Relaxed structures from a DFT study of these cases:
- an O vacancy with added NH near the interface of HfO2/SiO2 on Si(001)
- an O vacancy near the interface of HfO2/SiO2 on Si(001)

They can include metastable forms and reference structures, such as a clean host or a free molecule. Learned potentials proposed many of the starting structures, and made any amorphous part.

A periodic cell (H5Hf33NO129Si122), relaxed in r2SCAN:
290
Lattice="10.8885 0 0 0 10.8885 0 1.0762 -0.3654 37.9438" pbc="T T T"
O 2.882 2.767 0.13
O 8.345 8.147 0.179
Si 9.49 9.302 0.241
Si 4.064 3.891 0.268
Si 1.622 1.767 0.41
Si 2.035 7.085 0.361
Si 4.135 9.422 0.399
Si 7.23 7.004 0.481
Si 7.542 1.833 0.555
Si 9.218 3.614 0.585
Si 0.277 8.191 1.527
Si 2.865 0.09 1.6
Si 5.711 2.826 1.641
Si 8.523 0.058 1.701
Si 3.066 5.504 1.706
Si 5.667 8.236 1.728
Si 0.137 2.808 1.843
Si 8.35 5.424 1.778
Si 4.31 1.42 2.964
Si 9.823 6.835 2.984
Si 1.566 9.575 2.986
Si 7.07 9.613 3.034
Si 1.6 4.201 3.06
Si 6.97 4.152 3.147
Si 4.378 6.848 3.117
Si 9.821 1.338 3.183
Si 5.671 0.073 4.375
Si 2.97 2.784 4.367
Si 8.391 2.754 4.433
Si 0.257 5.536 4.431
Si 2.952 8.239 4.377
Si 8.443 8.208 4.357
Si 0.299 -0.002 4.484
Si 5.693 5.522 4.523
Si 1.649 1.422 5.787
Si 7.025 1.41 5.775
Si 4.306 4.128 5.785
Si 9.778 4.139 5.772
Si 1.611 6.895 5.774
Si 7.097 6.893 5.809
Si 9.774 9.543 5.779
Si 4.323 9.595 5.761
Si 8.411 0.045 7.103
Si 0.264 2.783 7.138
Si 5.68 2.775 7.135
Si 2.977 5.53 7.112
Si 5.709 8.264 7.149
Si 2.994 0.072 7.166
Si 8.43 5.492 7.161
Si 0.243 8.21 7.151
Si 4.358 1.439 8.537
Si 9.766 1.397 8.474
Si 7.046 4.114 8.504
Si 1.642 4.178 8.472
Si 4.352 6.862 8.491
Si 9.772 6.867 8.525
Si 1.605 9.576 8.495
Si 7.065 9.643 8.525
Si 11.106 0.028 9.843
Si 0.281 5.51 9.832
Si 3 8.237 9.845
Si 5.743 0.132 9.926
Si 8.387 2.72 9.86
Si 3.019 2.858 9.855
Si 5.705 5.49 9.864
Si 8.395 8.247 9.871
Si 1.633 1.433 11.074
Si 9.804 4.09 11.102
Si 1.621 6.886 11.197
Si 7.041 6.864 11.22
Si 4.397 9.588 11.198
Si 4.388 4.176 11.316
Si 9.72 9.598 11.275
Si 7.062 1.476 11.414
Si 3.068 0.186 12.414
Si 11.106 2.681 12.43
Si 8.548 5.527 12.427
Si 2.957 5.55 12.59
Si 5.659 8.178 12.632
Si 11.169 8.261 12.56
Si 8.318 -0.054 12.765
Si 5.793 2.977 12.848
Si 1.603 4.033 13.719
Si 1.655 9.762 13.704
Si 9.766 1.394 13.914
Si 9.896 6.793 13.877
Si 4.399 1.383 13.987
Si 4.111 7.021 14.038
Si 7.344 4.523 14.134
Si 6.995 9.341 14.198
Si 2.688 2.519 15.098
Si 11.068 5.179 15.114
Si 0.527 0.281 15.15
Si 8.815 3.063 15.23
N 7.082 5.983 15.176
Si 3.181 8.896 15.197
Si 8.147 7.426 15.299
Si 5.122 10.391 15.268
O 1.586 1.429 15.624
O 10.018 4.065 15.771
Si 5.527 6.445 15.769
H 0.953 5.854 16.182
O 8.179 2.247 16.5
O 3.079 3.319 16.459
H 5.773 7.749 16.462
O 11.109 10.322 16.524
O 2.37 8.692 16.647
H 5.4 -0.102 16.679
O 4.906 5.452 16.883
O 8.614 7.676 16.882
Si 1.128 9.358 17.484
O 6.449 3.579 17.86
Si 7.816 2.714 18.007
Si 2.578 3.271 17.997
O 10.051 5.805 18.011
O 10.994 8.232 18.029
O 1.06 3.869 18.125
Si 9.636 7.36 18.122
Si 5.241 4.599 18.201
O 2.634 1.749 18.519
O 9.194 3.401 18.562
Si 10.497 4.397 18.681
O 1.77 10.164 18.737
O 3.808 4.046 18.752
O 7.355 1.486 18.933
O 5.889 5.526 19.356
Si 1.983 0.678 19.527
O 8.919 7.653 19.585
O 11.409 1.287 19.913
O 6.616 10.053 19.969
Si 7.47 0.538 20.229
O 10.722 4.677 20.248
O 9.07 0.264 20.401
O 2.861 0.515 20.872
Si 6.356 5.149 20.859
Si 10.326 1.018 21.056
O 7.803 4.494 21.105
Si 9.163 7.946 21.173
Hf 5.971 8.776 21.307
O 5.267 4.105 21.489
O 6.353 6.632 21.539
O 10.357 8.898 21.498
O 7.024 1.199 21.628
O 3.241 5.722 21.668
Hf 9.691 4.439 21.844
O 9.983 2.392 21.92
O 4.12 8.204 21.881
O 7.84 8.551 22.021
O 9.288 6.555 22.063
O 1.524 7.654 22.139
O 2.815 3.11 22.174
Si 3.858 4.327 22.212
O 10.947 0.231 22.335
Si 2.99 7.151 22.367
O 5.363 10.251 22.567
Hf 3.102 0.999 22.78
Hf 11.534 9.19 23.087
O 11.264 4.798 23.155
Hf 7.562 6.626 23.339
O 2.531 9.921 23.279
Hf 6.543 0.835 23.522
O 4.863 1.931 23.572
O 1.539 1.776 23.717
O 6.445 4.996 23.826
O 3.803 4.567 23.867
Hf 10.391 1.502 23.966
O 8.368 1.961 24.004
O 8.833 4.852 23.96
O 3.321 7.179 24.042
O 5.855 7.603 24.046
Hf 4.405 9.17 24.117
Hf 1.804 3.794 24.176
O 11.437 7.802 24.642
Hf 10.404 6.012 24.742
O 10.6 10.566 24.736
O 8.709 7.445 24.79
O 6.182 10.136 24.884
O 3.673 0.314 25.037
Hf 7.47 3.589 25.015
Hf 5.012 5.906 24.986
O 10.966 3.044 25.259
O 6.544 1.657 25.537
O 1.351 5.455 25.474
Hf 4.508 2.181 25.703
O 2.678 2.979 25.899
O 5.554 3.992 25.933
Hf 2.127 7.297 26.004
O 3.684 8.753 26.019
O 6.673 6.257 26.325
O 3.733 6.01 26.509
O 8.564 9.758 26.521
O 9.761 5.982 26.615
Hf 6.78 -0.255 26.75
O 1.419 0.754 26.85
Hf 8.268 7.577 26.785
Hf 10.487 10.396 26.789
O 7.966 3.744 26.905
O 1.25 9.099 26.859
Hf 2.987 10.456 26.889
O 9.891 1.432 27.032
Hf 0.911 2.696 27.163
O 4.655 0.875 27.337
O 6.459 8.805 27.552
Hf 6.484 4.906 27.898
O 9.947 7.942 28.012
O 1.914 6.888 28.065
O 7.231 1.123 28.184
O 10.36 3.899 28.201
O 2.215 3.781 28.318
Hf 8.847 2.479 28.373
O 4.879 3.664 28.467
Hf 3.354 5.462 28.494
O 7.998 6.164 28.553
Hf 9.931 5.844 28.749
O 5.2 6.383 28.849
O 2.749 9.705 28.852
O 10.597 10.322 28.877
Hf 11.702 8.502 28.97
Hf 5.569 1.868 29.204
O 0.905 1.858 29.348
O 7.278 3.463 29.402
Hf 5.742 8.324 29.388
O 5.377 10.48 29.656
O 3.701 1.498 29.896
O 11.043 6.934 30.109
Hf 2.336 2.966 30.202
O 9.255 1.869 30.268
O 2.877 5.109 30.381
O 7.362 8.217 30.365
Hf 3.567 10.352 30.513
Hf 10.879 0.483 30.583
O 9.524 4.657 30.739
O 4.378 8.466 30.884
O 0.923 9.357 30.878
O 5.836 2.49 31.235
Hf 7.911 3.24 31.391
O 1.926 0.855 31.609
O 1.041 3.681 31.66
Si 7.698 8.409 31.934
Si 10.563 4.501 31.958
O 3.493 3.381 32.067
O 7.06 4.925 32.075
Hf 11.154 7.865 32.132
O 9.161 7.847 32.193
O 9.867 0.089 32.278
O 2.384 7.207 32.257
O 7.448 9.953 32.322
Si 4.819 2.595 32.511
Hf 2.502 5.182 32.464
O 7.798 1.709 32.631
O 11.223 5.813 32.617
O 6.489 7.589 32.749
O 3.195 9.837 32.697
Si 8.396 0.248 32.927
O 4.245 1.116 32.89
O 4.715 5.943 32.948
Si 2.732 0.474 32.995
Hf 4.045 7.953 32.952
O 9.747 3.596 33.067
Si 6.366 5.937 33.092
O 5.438 3.314 33.839
O 11.194 8.723 33.918
O 1.92 0.783 34.322
O 2.425 5.21 34.427
O 7.184 5.844 34.504
O 8.255 0.075 34.553
Si 9.976 3.449 34.727
O 3.406 7.631 34.811
O 11.503 2.891 35.065
O 9.255 7.481 35.233
O 8.781 2.524 35.259
O 3.484 2.554 35.324
O 9.635 4.926 35.278
Si 1.954 1.968 35.441
Si 5.112 2.809 35.371
Si 2.435 6.469 35.441
Si 10.752 8.153 35.354
O 6.194 1.58 35.529
Si 8.483 6.074 35.467
Si 7.808 1.254 35.564
O 11.816 6.995 35.734
O 5.448 3.83 36.601
O 10.813 9.25 36.584
O 1.872 1.291 36.912
O 2.877 5.916 36.907
O 7.871 6.02 36.972
O 8.162 0.802 37.065
H 5.859 9.628 37.131
H 10.784 3.672 37.202
O 4.13 7.92 37.864

A periodic cell (H5Hf33NO129Si122), relaxed in r2SCAN:
290
Lattice="10.8885 0 0 0 10.8885 0 1.0762 -0.3654 37.9438" pbc="T T T"
O 2.855 2.754 0.121
O 8.317 8.136 0.171
Si 9.464 9.29 0.239
Si 4.036 3.877 0.266
Si 1.595 1.755 0.403
Si 2.006 7.068 0.359
Si 4.102 9.408 0.387
Si 7.516 1.821 0.548
Si 7.203 6.992 0.475
Si 9.186 3.603 0.578
Si 0.245 8.171 1.518
Si 2.831 0.073 1.588
Si 5.679 2.805 1.628
Si 8.491 0.044 1.691
Si 3.035 5.487 1.7
Si 5.634 8.221 1.714
Si 0.104 2.792 1.832
Si 8.313 5.408 1.773
Si 4.274 1.403 2.949
Si 1.563 4.186 3.046
Si 9.787 6.821 2.972
Si 1.531 9.556 2.973
Si 7.035 9.6 3.017
Si 6.929 4.129 3.134
Si 4.346 6.832 3.104
Si 9.786 1.321 3.171
Si 2.931 2.765 4.348
Si 8.405 8.195 4.338
Si 5.632 0.054 4.356
Si 8.35 2.732 4.416
Si 0.217 5.519 4.415
Si 2.913 8.216 4.36
Si 0.26 -0.025 4.467
Si 5.648 5.495 4.508
Si 9.734 4.121 5.747
Si 4.286 9.572 5.735
Si 1.608 1.401 5.76
Si 6.98 1.391 5.757
Si 4.251 4.109 5.774
Si 1.569 6.875 5.758
Si 7.06 6.868 5.772
Si 9.733 9.527 5.767
Si 2.953 0.049 7.129
Si 8.361 0.026 7.088
Si 0.216 2.759 7.102
Si 5.635 2.759 7.112
Si 2.911 5.5 7.109
Si 8.392 5.484 7.13
Si 0.202 8.189 7.135
Si 5.663 8.22 7.106
Si 9.716 1.395 8.446
Si 4.31 1.41 8.499
Si 1.561 4.144 8.467
Si 6.996 4.122 8.463
Si 4.299 6.839 8.462
Si 9.74 6.837 8.509
Si 1.568 9.561 8.465
Si 7.024 9.577 8.477
Si 11.061 0.016 9.797
Si 5.689 0.055 9.842
Si 2.953 2.817 9.816
Si 8.347 2.752 9.812
Si 5.646 5.475 9.839
Si 2.949 8.21 9.816
Si 11.092 5.472 9.857
Si 8.362 8.206 9.851
Si 1.558 1.416 11.056
Si 7.016 1.419 11.237
Si 9.681 4.116 11.177
Si 1.589 6.847 11.175
Si 6.987 6.844 11.202
Si 4.339 9.564 11.166
Si 9.706 9.574 11.225
Si 4.311 4.138 11.257
Si 2.965 0.122 12.382
Si 11.057 2.689 12.423
Si 11.127 8.216 12.524
Si 8.333 0.033 12.621
Si 5.684 2.774 12.643
Si 8.328 5.481 12.564
Si 2.954 5.55 12.585
Si 5.644 8.19 12.597
Si 1.53 4.07 13.706
Si 1.667 9.639 13.723
Si 4.28 1.348 13.912
Si 9.769 1.363 13.914
Si 9.787 6.834 13.875
Si 6.988 4.177 14.042
Si 6.971 9.579 14.03
Si 4.246 6.919 14.051
Si 0.541 0.204 15.14
Si 2.619 2.535 15.061
Si 10.935 5.199 15.078
Si 8.703 3.007 15.179
Si 8.146 7.871 15.18
Si 3.278 8.792 15.189
Si 5.088 10.424 15.208
Si 5.849 5.826 15.376
O 1.557 1.404 15.594
O 9.832 4.112 15.68
N 7.021 6.893 15.863
H 0.821 5.831 16.169
O 3.048 3.325 16.415
O 8.164 2.219 16.51
O 11.181 10.257 16.545
H 5.406 -0.05 16.605
O 5.063 5.334 16.729
O 2.489 8.681 16.663
O 8.774 8.029 17.142
H 7.898 7.511 17.188
Si 1.283 9.382 17.507
Si 7.863 2.699 18.024
Si 2.602 3.357 17.967
O 6.476 3.529 17.971
O 10.072 5.883 18.044
O 1.076 3.942 18.104
Si 5.304 4.63 18.145
O 11.221 8.25 18.183
Si 9.841 7.454 18.304
O 9.234 3.443 18.526
O 2.692 1.863 18.556
O 3.825 4.176 18.676
Si 10.519 4.447 18.685
O 1.937 10.251 18.702
O 7.486 1.45 18.956
O 5.935 5.582 19.306
Si 2.071 0.751 19.53
O 9.063 7.682 19.722
O 0.578 1.293 19.905
O 6.704 10.035 20
Si 7.557 0.521 20.262
O 10.737 4.709 20.255
O 9.153 0.24 20.468
Si 6.39 5.186 20.814
O 2.94 0.568 20.875
Si 10.411 1.029 21.075
O 7.84 4.537 21.088
Si 9.215 7.976 21.312
Hf 6.009 8.783 21.337
O 5.291 4.153 21.45
O 6.398 6.653 21.529
O 7.085 1.196 21.645
O 10.366 8.966 21.646
O 3.25 5.749 21.677
O 10.034 2.405 21.924
Hf 9.716 4.447 21.858
O 4.154 8.217 21.888
O 7.863 8.553 22.105
O 2.855 3.132 22.169
Si 3.89 4.356 22.199
O 9.352 6.569 22.158
O 1.554 7.696 22.166
O 11.088 0.286 22.35
Si 3.016 7.178 22.383
O 5.403 10.265 22.587
Hf 3.151 1.032 22.787
O 11.293 4.799 23.165
Hf 0.714 9.237 23.159
O 2.606 9.95 23.299
Hf 7.577 6.618 23.368
Hf 6.586 0.841 23.538
O 4.906 1.944 23.585
O 1.606 1.81 23.757
O 6.466 4.989 23.836
O 3.842 4.586 23.86
Hf 10.446 1.534 23.976
O 8.415 1.966 24.019
O 8.859 4.845 23.979
O 3.349 7.199 24.058
O 5.878 7.603 24.058
Hf 4.445 9.189 24.145
Hf 1.85 3.823 24.192
Hf 10.43 6.029 24.742
O 11.467 7.824 24.679
O 10.645 10.594 24.745
O 8.729 7.445 24.809
O 6.228 10.14 24.899
Hf 7.502 3.591 25.03
Hf 5.035 5.909 24.999
O 3.724 0.326 25.073
O 11.004 3.063 25.274
O 1.38 5.474 25.479
O 6.58 1.662 25.552
Hf 4.54 2.188 25.726
O 2.72 3.007 25.918
O 5.586 4 25.949
Hf 2.158 7.309 26.026
O 3.718 8.765 26.044
O 6.699 6.264 26.332
O 3.758 6.013 26.521
O 8.605 9.765 26.532
O 9.795 5.99 26.62
Hf 6.824 -0.248 26.764
Hf 8.299 7.581 26.799
Hf 10.523 10.413 26.804
O 1.457 0.768 26.859
O 7.996 3.751 26.919
O 1.284 9.114 26.88
Hf 3.022 10.468 26.917
O 9.923 1.444 27.042
Hf 0.941 2.707 27.173
O 4.69 0.892 27.364
O 6.492 8.814 27.563
Hf 6.51 4.911 27.904
O 9.975 7.943 28.028
O 1.948 6.899 28.083
O 7.265 1.128 28.199
O 10.39 3.906 28.211
O 2.239 3.788 28.332
Hf 8.877 2.488 28.387
O 4.902 3.673 28.474
Hf 3.383 5.465 28.508
O 8.025 6.168 28.557
Hf 9.958 5.848 28.758
O 5.226 6.389 28.857
O 2.773 9.716 28.877
O 10.619 10.33 28.883
Hf 0.836 8.507 28.986
Hf 5.595 1.876 29.211
O 0.923 1.862 29.353
O 7.299 3.464 29.41
Hf 5.761 8.33 29.395
O 5.408 10.487 29.669
O 3.725 1.506 29.903
O 11.07 6.932 30.119
Hf 2.352 2.967 30.211
O 9.278 1.878 30.282
O 2.901 5.111 30.391
O 7.379 8.206 30.369
Hf 3.604 10.364 30.53
Hf 10.897 0.486 30.594
O 9.534 4.666 30.739
O 4.4 8.471 30.894
O 0.919 9.359 30.892
O 5.846 2.501 31.241
Hf 7.924 3.244 31.401
O 1.94 0.857 31.609
O 1.048 3.685 31.66
Si 7.707 8.401 31.939
Si 10.571 4.504 31.959
O 3.495 3.377 32.077
O 7.064 4.929 32.071
Hf 11.16 7.865 32.142
O 9.167 7.838 32.2
O 9.876 0.09 32.283
O 2.389 7.21 32.26
O 7.458 9.949 32.315
Si 4.826 2.596 32.515
Hf 2.508 5.183 32.467
O 7.8 1.704 32.629
O 11.23 5.812 32.627
O 3.203 9.836 32.703
O 6.494 7.588 32.753
Si 8.401 0.244 32.925
O 4.255 1.112 32.885
O 4.716 5.941 32.946
Si 2.74 0.474 32.998
Hf 4.05 7.951 32.961
O 9.744 3.595 33.059
Si 6.367 5.935 33.09
O 5.438 3.316 33.843
O 11.191 8.727 33.924
O 1.916 0.78 34.316
O 2.426 5.203 34.427
O 8.25 0.068 34.548
O 7.179 5.835 34.501
Si 9.969 3.444 34.722
O 3.405 7.622 34.815
O 11.495 2.888 35.055
O 8.772 2.518 35.249
O 9.248 7.474 35.229
O 3.476 2.547 35.317
O 9.63 4.92 35.272
Si 1.945 1.965 35.435
Si 5.103 2.805 35.371
Si 2.429 6.461 35.442
Si 10.744 8.148 35.354
O 6.184 1.574 35.522
Si 8.477 6.067 35.464
Si 7.798 1.248 35.555
O 11.81 6.99 35.728
O 5.432 3.822 36.603
O 10.797 9.242 36.585
O 1.852 1.283 36.901
O 2.858 5.897 36.905
O 7.857 6.007 36.963
O 8.149 0.791 37.054
H 5.824 9.613 37.118
H 10.751 3.661 37.194
O 4.096 7.906 37.856

A periodic cell (H5Hf33NO129Si122), relaxed in r2SCAN:
290
Lattice="10.8885 0 0 0 10.8885 0 1.0762 -0.3654 37.9438" pbc="T T T"
O 2.858 2.731 0.125
O 8.321 8.114 0.179
Si 9.465 9.27 0.246
Si 4.037 3.857 0.27
Si 1.595 1.736 0.402
Si 2.007 7.049 0.359
Si 4.106 9.388 0.402
Si 7.204 6.973 0.48
Si 7.515 1.8 0.551
Si 9.186 3.581 0.588
Si 0.246 8.149 1.526
Si 2.83 0.053 1.597
Si 5.679 2.782 1.637
Si 8.489 0.022 1.698
Si 3.033 5.465 1.704
Si 5.637 8.197 1.728
Si 0.105 2.768 1.839
Si 8.312 5.387 1.781
Si 4.275 1.379 2.961
Si 9.789 6.796 2.983
Si 1.534 9.532 2.984
Si 7.039 9.575 3.032
Si 6.931 4.105 3.144
Si 1.566 4.16 3.056
Si 4.346 6.805 3.114
Si 9.788 1.296 3.179
Si 5.634 0.029 4.37
Si 2.933 2.74 4.363
Si 8.353 2.707 4.427
Si 0.219 5.492 4.427
Si 2.917 8.19 4.373
Si 8.408 8.169 4.356
Si 5.649 5.468 4.521
Si 0.261 10.838 4.48
Si 1.611 1.373 5.777
Si 6.985 1.364 5.771
Si 4.255 4.082 5.792
Si 9.738 4.093 5.763
Si 1.573 6.847 5.772
Si 7.061 6.839 5.792
Si 4.29 9.544 5.751
Si 9.74 9.499 5.786
Si 2.956 0.019 7.149
Si 8.366 -0.002 7.105
Si 0.218 2.729 7.122
Si 5.641 2.73 7.13
Si 2.914 5.473 7.126
Si 5.665 8.193 7.129
Si 8.396 5.452 7.151
Si 0.212 8.16 7.155
Si 4.318 1.378 8.518
Si 9.722 1.362 8.47
Si 1.565 4.115 8.485
Si 7.004 4.085 8.488
Si 4.297 6.811 8.486
Si 9.748 6.808 8.528
Si 1.578 9.53 8.494
Si 7.031 9.549 8.498
Si 11.063 -0.02 9.825
Si 8.351 2.71 9.844
Si 2.958 2.783 9.832
Si 5.697 0.024 9.868
Si 5.652 5.446 9.854
Si 11.1 5.442 9.88
Si 2.956 8.182 9.858
Si 8.373 8.179 9.871
Si 1.568 1.378 11.076
Si 9.69 4.08 11.196
Si 1.582 6.822 11.215
Si 6.994 6.818 11.215
Si 4.363 9.534 11.207
Si 7.03 1.367 11.282
Si 4.318 4.106 11.267
Si 9.711 9.539 11.263
Si 2.973 0.086 12.411
Si 11.065 2.651 12.44
Si 2.964 5.516 12.598
Si 8.34 5.462 12.57
Si 5.696 8.175 12.641
Si 11.107 8.172 12.583
Si 8.334 -0.032 12.687
Si 5.68 2.735 12.658
Si 1.535 4.04 13.712
Si 1.675 9.599 13.753
Si 4.289 1.313 13.941
Si 9.787 1.318 13.938
Si 9.726 6.808 13.938
Si 7.015 4.134 14.03
Si 4.26 6.902 14.046
Si 7.033 9.483 14.156
Si 2.625 2.516 15.074
Si 10.94 5.178 15.077
Si 0.565 0.171 15.177
Si 8.727 2.972 15.189
Si 3.298 8.764 15.218
Si 5.114 10.392 15.238
Si 5.831 5.747 15.342
Si 8.273 7.863 15.49
O 1.569 1.386 15.61
O 9.853 4.074 15.688
N 7.034 6.787 16.002
H 0.843 5.809 16.157
O 3.03 3.332 16.421
O 8.152 2.201 16.513
H 5.379 -0.072 16.644
O 11.232 10.237 16.586
O 5.031 5.33 16.713
O 2.524 8.642 16.694
H 6.83 6.957 16.983
O 8.995 8.186 16.953
Si 1.323 9.35 17.549
O 6.416 3.506 17.919
Si 7.828 2.716 18.011
Si 2.548 3.378 17.964
O 10.016 5.936 17.976
O 1.025 3.971 18.074
Si 5.257 4.611 18.132
Si 9.824 7.533 18.196
O 11.281 8.231 18.257
O 9.176 3.503 18.5
O 2.648 1.893 18.566
Si 10.465 4.512 18.636
O 3.774 4.202 18.672
O 2.003 10.247 18.711
O 7.458 1.485 18.964
O 5.922 5.569 19.267
Si 2.062 0.754 19.531
O 9.017 7.765 19.617
O 11.437 1.249 19.883
O 6.646 10.072 19.985
O 10.697 4.764 20.207
Si 7.519 0.543 20.259
O 9.111 0.244 20.459
Si 6.369 5.198 20.789
O 2.925 0.6 20.883
Si 10.377 1.029 21.056
O 7.813 4.543 21.069
Si 9.191 8.004 21.217
Hf 5.98 8.812 21.326
O 5.267 4.169 21.425
O 6.367 6.674 21.485
O 7.057 1.219 21.644
O 10.358 8.965 21.593
O 3.237 5.771 21.66
Hf 9.702 4.471 21.819
O 10.021 2.424 21.886
O 4.125 8.245 21.871
O 7.848 8.578 22.046
O 9.31 6.589 22.064
O 2.838 3.155 22.17
Si 3.875 4.379 22.188
O 1.531 7.703 22.16
O 11.035 0.291 22.343
Si 2.998 7.197 22.368
O 5.368 10.297 22.581
Hf 3.14 1.046 22.794
O 11.277 4.819 23.138
Hf 0.68 9.245 23.131
Hf 7.573 6.647 23.317
O 2.572 9.966 23.293
Hf 6.565 0.863 23.536
O 4.893 1.977 23.587
O 1.579 1.824 23.736
O 3.829 4.617 23.845
O 6.457 5.023 23.81
O 8.847 4.875 23.939
Hf 10.424 1.552 23.956
O 8.396 1.997 23.998
O 3.336 7.223 24.044
O 5.868 7.632 24.017
Hf 4.423 9.209 24.13
Hf 1.835 3.839 24.169
Hf 10.418 6.041 24.726
O 11.446 7.839 24.665
O 10.621 10.616 24.734
O 8.715 7.459 24.776
O 6.212 10.158 24.89
Hf 7.491 3.62 25.005
Hf 5.029 5.94 24.975
O 3.709 0.347 25.056
O 10.987 3.086 25.256
O 6.572 1.683 25.545
O 1.368 5.491 25.459
Hf 4.533 2.213 25.724
O 2.706 3.022 25.895
O 5.577 4.026 25.922
Hf 2.144 7.326 26.007
O 3.706 8.782 26.031
O 6.686 6.287 26.315
O 3.749 6.032 26.501
O 8.593 9.778 26.517
O 9.776 6.003 26.6
Hf 6.809 -0.235 26.755
O 1.446 0.785 26.846
Hf 8.288 7.596 26.774
Hf 10.511 10.43 26.788
O 7.985 3.768 26.898
O 1.271 9.131 26.866
Hf 3.01 10.484 26.904
O 9.914 1.462 27.03
Hf 0.927 2.725 27.153
O 4.682 0.898 27.35
O 6.484 8.826 27.553
Hf 6.498 4.926 27.883
O 9.964 7.953 28.012
O 1.933 6.911 28.065
O 7.257 1.142 28.188
O 10.379 3.925 28.196
O 2.23 3.799 28.314
Hf 8.865 2.506 28.373
O 4.895 3.674 28.441
Hf 3.368 5.479 28.486
O 8.011 6.183 28.539
Hf 9.943 5.865 28.744
O 5.213 6.396 28.841
O 2.761 9.729 28.864
O 10.608 10.342 28.87
Hf 0.823 8.521 28.973
Hf 5.587 1.888 29.2
O 0.913 1.876 29.342
O 7.287 3.481 29.397
Hf 5.755 8.336 29.384
O 5.4 10.494 29.656
O 3.717 1.516 29.891
O 11.057 6.945 30.107
Hf 2.345 2.978 30.196
O 9.267 1.891 30.266
O 2.897 5.12 30.374
O 7.369 8.21 30.364
Hf 3.596 10.372 30.517
Hf 10.888 0.499 30.58
O 9.526 4.675 30.733
O 4.394 8.479 30.883
O 0.91 9.37 30.88
O 5.839 2.512 31.231
Hf 7.917 3.254 31.389
O 1.932 0.866 31.599
O 1.043 3.697 31.647
Si 7.699 8.412 31.933
Si 10.565 4.513 31.952
O 3.491 3.388 32.066
O 7.061 4.937 32.069
Hf 11.153 7.876 32.134
O 9.161 7.851 32.194
O 9.869 0.101 32.27
O 2.384 7.22 32.25
O 7.45 9.96 32.303
Si 4.82 2.605 32.507
Hf 2.503 5.192 32.454
O 7.796 1.715 32.62
O 11.224 5.823 32.616
O 3.196 9.844 32.692
O 6.49 7.598 32.752
Si 8.396 0.255 32.914
O 4.247 1.121 32.874
O 4.713 5.951 32.938
Si 2.733 0.482 32.987
Hf 4.044 7.96 32.952
O 9.747 3.6 33.056
Si 6.363 5.945 33.087
O 5.431 3.319 33.84
O 11.184 8.726 33.923
O 1.912 0.783 34.308
O 2.425 5.205 34.414
O 8.249 0.072 34.537
O 7.173 5.841 34.501
Si 9.969 3.445 34.718
O 3.402 7.624 34.809
O 11.495 2.889 35.058
O 8.774 2.517 35.245
O 9.245 7.472 35.232
O 3.474 2.545 35.319
O 9.626 4.92 35.271
Si 1.943 1.963 35.434
Si 5.102 2.801 35.368
Si 2.429 6.459 35.434
Si 10.742 8.143 35.354
O 6.186 1.573 35.515
Si 8.473 6.065 35.464
Si 7.8 1.247 35.55
O 11.809 6.985 35.722
O 5.431 3.81 36.608
O 10.797 9.228 36.593
O 1.853 1.274 36.899
O 2.859 5.891 36.897
O 8.15 0.786 37.049
O 7.854 5.997 36.965
H 5.832 9.594 37.135
H 10.748 3.64 37.203
O 4.102 7.886 37.867
